Compound, Space group, Case, Functional, Result
Ti₂Mn₂Co₂AlGe, P4̄m2, -, PET-OMat-S (machine-learned potential), Hill shear modulus 98.68 GPa; Young's modulus (Voigt–Reuss–Hill average) 252.0 GPa; elastic stiffness coefficient c11 320.4 GPa; elastic stiffness coefficient c12 120.5 GPa; elastic stiffness coefficient c13 122.8 GPa; elastic stiffness coefficient c33 320.7 GPa
SnGeO₄, Cmmm, -1.2% biaxial strain in the (100) plane, sX-LDA, calculated direct band gap 3.040 eV